DFT results

Q: What does r2SCAN+D3(BJ)-ATM give for Ti10B3C3Si4 (space group P2/m) (remark: doubtful: it includes the strain energy of another functional's geometry)?
A: The E_mix (ref. Ti5C3Si2 and Ti5B3Si2, both R-3m) is -11.29 meV atom⁻¹.